{"compound": "ReMoWS9", "space_group": "P3m1", "method": "DFT (PBE)", "lowest optical phonon at the zone centre (negative if imaginary) [cm⁻¹]": -71.95}
{"compound": "InGaAlSb3", "space_group": "Imm2", "system": "uniaxially strained by +0.5% along [001]", "method": "DFT (PBEsol)", "lowest optical phonon at the zone centre (negative if imaginary) [cm⁻¹]": 41.06}
{"compound": "W2Mo", "space_group": "P-3m1", "system": "+1.5% (0001) biaxial strain", "method": "PET-MAD-S 1.6 (machine-learned potential)", "lowest optical phonon at the zone centre (negative if imaginary) [cm⁻¹]": 153.7}
{"compound": "B3 AlSb", "system": "+3% (111) biaxial strain", "method": "DFT (PBEsol)", "lowest optical phonon at the zone centre (negative if imaginary) [cm⁻¹]": 292.1}
{"compound": "layered hexagonal AlN", "space_group": "P6_3/mmc", "method": "DFT (PBEsol)", "remark": "doubtful", "lowest optical phonon at the zone centre (negative if imaginary) [cm⁻¹]": 254.4}
{"compound": "AgInPCl", "space_group": "P3m1", "method": "DFT (PBEsol)", "lowest optical phonon at the zone centre (negative if imaginary) [cm⁻¹]": 27.63}
{"compound": "TaSiC2", "space_group": "P3m1", "method": "PET-OMAD-S (machine-learned potential)", "lowest optical phonon at the zone centre (negative if imaginary) [cm⁻¹]": 44.97}
{"compound": "In2GaAlAs4", "space_group": "Cm", "system": "lattice parameters set to In2GaAlP4 values", "method": "r2SCAN meta-GGA", "lowest optical phonon at the zone centre (negative if imaginary) [cm⁻¹]": 35.85, "mean electronic relative permittivity": 9.931, "long-wavelength refractive index (mean over directions)": 3.151}
{"compound": "Al5As2Sb3", "space_group": "I-4m2", "method": "SevenNet-l3i5 (machine-learned potential)", "lowest optical phonon at the zone centre (negative if imaginary) [cm⁻¹]": 48.90}
{"compound": "rock-salt SnP", "system": "uniaxially strained by +4.5% along [001]", "method": "SCAN", "lowest optical phonon at the zone centre (negative if imaginary) [cm⁻¹]": -139.4}
{"compound": "Zr2Au", "space_group": "I4/mmm", "method": "DFT (PBE)", "lowest optical phonon at the zone centre (negative if imaginary) [cm⁻¹]": 86.81}
{"compound": "trigonal Te", "space_group": "P3_121", "method": "PBE+D4", "lowest optical phonon at the zone centre (negative if imaginary) [cm⁻¹]": 82.17}
{"compound": "LiAuS", "space_group": "Fddd", "method": "r2SCAN meta-GGA", "lowest optical phonon at the zone centre (negative if imaginary) [cm⁻¹]": 23.04}
{"compound": "zinc-blende GaAs", "system": "uniaxial ε_[110] = +3%, ε⊥ = 0", "method": "RPBE", "lowest optical phonon at the zone centre (negative if imaginary) [cm⁻¹]": 230.4}
{"compound": "Ir4GeSi", "space_group": "R-3m", "method": "MACE-MPA-0 (machine-learned potential)", "lowest optical phonon at the zone centre (negative if imaginary) [cm⁻¹]": 86.36}
{"compound": "SnMgS2", "space_group": "I4mm", "method": "PBE+D3(BJ)", "lowest optical phonon at the zone centre (negative if imaginary) [cm⁻¹]": 50.77, "mean electronic relative permittivity": 11.67, "long-wavelength refractive index (mean over directions)": 3.417}
{"compound": "rock-salt LaAs", "space_group": "Fm-3m", "system": "uniaxially strained by +1% along [110]", "method": "optB88-vdW", "lowest optical phonon at the zone centre (negative if imaginary) [cm⁻¹]": 125.3}
{"compound": "HfPtSi", "space_group": "F-43m", "method": "MACE-MPA-0 (machine-learned potential)", "lowest optical phonon at the zone centre (negative if imaginary) [cm⁻¹]": 174.1}
{"compound": "In6P5As", "space_group": "C222", "system": "-2.4% (001) biaxial strain", "method": "PET-MAD-S 1.6 (machine-learned potential)", "lowest optical phonon at the zone centre (negative if imaginary) [cm⁻¹]": 59.38}
{"compound": "In2GeHfO7", "space_group": "Cm", "method": "MACE-MPA-0+D3(BJ) (machine-learned potential)", "lowest optical phonon at the zone centre (negative if imaginary) [cm⁻¹]": 73.50}
{"compound": "Y2PCl3", "space_group": "P4/mmm", "method": "PET-MAD-S 1.6 (machine-learned potential)", "lowest optical phonon at the zone centre (negative if imaginary) [cm⁻¹]": 21.21}
{"compound": "NbWSe4", "space_group": "P-6m2", "method": "rVV10", "lowest optical phonon at the zone centre (negative if imaginary) [cm⁻¹]": 20.13}
{"compound": "BaHfAg2Sb4", "space_group": "P4mm", "method": "PET-OMAD-S (machine-learned potential)", "lowest optical phonon at the zone centre (negative if imaginary) [cm⁻¹]": 40.66}
{"compound": "Sc5TiN6", "space_group": "P-3m1", "method": "PET-OMat-S (machine-learned potential)", "lowest optical phonon at the zone centre (negative if imaginary) [cm⁻¹]": 113.7}
{"compound": "beta-SnF2", "method": "DFT (PBEsol)", "lowest optical phonon at the zone centre (negative if imaginary) [cm⁻¹]": 35.65, "mean electronic relative permittivity": 3.657, "long-wavelength refractive index (mean over directions)": 1.912}
{"compound": "cubic BaTiO3", "space_group": "Pm-3m", "system": "-0.8% (001) biaxial strain", "method": "DFT (PBEsol)", "lowest optical phonon at the zone centre (negative if imaginary) [cm⁻¹]": -197.6}
{"compound": "ordered AlAs0.5Sb0.5", "space_group": "R3m", "method": "DFT-LDA", "lowest optical phonon at the zone centre (negative if imaginary) [cm⁻¹]": 57.20}
{"compound": "ordered Hg0.5Zn0.5Te", "space_group": "P-4m2", "system": "+3% (110) biaxial strain", "method": "PET-OMat-S (machine-learned potential)", "lowest optical phonon at the zone centre (negative if imaginary) [cm⁻¹]": 29.43}
{"compound": "wurtzite AlAs", "space_group": "P6_3mc", "system": "uniaxially strained by +0.75% along [1-100]", "experiment": "unstrained AlAs (F-43m): refractive index = 3 (at 900 nm); unstrained AlAs (sphalerite, F-43m): electronic permittivity = 8.16 (extrapolated to high frequency)", "method": "DFT-LDA", "lowest optical phonon at the zone centre (negative if imaginary) [cm⁻¹]": 67.79, "mean electronic relative permittivity": 9.490, "long-wavelength refractive index (mean over directions)": 3.080}
{"compound": "tetragonal CaO2", "space_group": "I4/mmm", "method": "r2SCAN+rVV10", "lowest optical phonon at the zone centre (negative if imaginary) [cm⁻¹]": -70.61}
{"compound": "PbHgSTe", "space_group": "P4/mmm", "method": "DFT (PBEsol)", "lowest optical phonon at the zone centre (negative if imaginary) [cm⁻¹]": -55.55}
{"compound": "CdHgSSe", "space_group": "P3m1", "method": "MACE-MPA-0 (machine-learned potential)", "lowest optical phonon at the zone centre (negative if imaginary) [cm⁻¹]": 28.66}